| Formula | Space group | Case | Functional | Result |
|---|---|---|---|---|
| orthorhombic FeAgPd5Cu2 | Fmm2 | - | MACE-MPA-0 (machine-learned potential) | atomic volume 15 A^3/atom |
| Ru4Ni | Immm | - | LDA | DOS within ~0.2 eV of EF 0.977 states/eV per atom |
| tetragonal MnAu2Ag(100) surface | I-4m2 | 6.0 Å film | LDA | vacuum work function 4.8 eV |
| monoclinic H2MnP2O7 | C2/c | As replacing P (AsP), 1 in 8 | TASK | total magnetic moment per cell 20 μ_B; highest spin moment of any atom 4.685 μ_B |